| crystal | case | functional | remark | result |
|---|---|---|---|---|
| freestanding (100)-oriented HfO2 thin film 6 cation layers thick, cut from the ferroelectric orthorhombic Pca2_1 phase | clean slab at +1.5% equibiaxial strain, polar axis along [001] | r²SCAN+rVV10 | not checked against measurements; it may have no barrier to the lower form; only metastable | mean cation Bader charge QB in cation layer 1 from the surface, averaged over the upper and lower faces 2.59 e; mean cation Bader charge QB in cation layer 2 from the surface, averaged over the upper and lower faces 2.66 e; mean cation Bader charge QB in cation layer 3 from the surface, averaged over the upper and lower faces 2.67 e |
| freestanding (101)-oriented Hf0.5Zr0.5O2 thin film 8 cation layers thick, cut from the ferroelectric orthorhombic Pca2_1 phase | polar axis c, Hf and Zr in alternate planes, with 1 × (O²⁻ added on the positive face and O²⁻ taken off on the negative face) per 37 Å² cell | r²SCAN+rVV10 | not checked against measurements; it may have no barrier to the lower form; only metastable | average Bader charge per cation in cation layer 1 from the P+ surface 2.57 e; average Bader charge per cation in cation layer 2 from the P+ surface 2.65 e; average Bader charge per cation in cation layer 3 from the P+ surface 2.66 e; average Bader charge per cation in cation layer 4 from the P+ surface 2.67 e; average Bader charge per cation in cation layer 5 from the P+ surface 2.66 e; average Bader charge per cation in cation layer 6 from the P+ surface 2.65 e |
| t-ZrO2 (110) slab in vacuum (P42/nmc, 6 cation layers) | indices based on a 3.6 × 3.6 × 5.2 Å unit cell, Cl substituted for 1 O per 26 Å² on each face, 2 Cl per O removed | r²SCAN+rVV10 | not checked against measurements; it may have no barrier to the lower form; only metastable | mean cation q_Bader (cation layer 1 from the higher-E_vac face) 2.57 e; mean cation q_Bader (cation layer 2 from the higher-E_vac face) 2.68 e; mean cation q_Bader (cation layer 3 from the higher-E_vac face) 2.69 e; mean cation q_Bader (cation layer 4 from the higher-E_vac face) 2.69 e; mean cation q_Bader (cation layer 5 from the higher-E_vac face) 2.68 e; mean cation q_Bader (cation layer 6 from the higher-E_vac face) 2.57 e |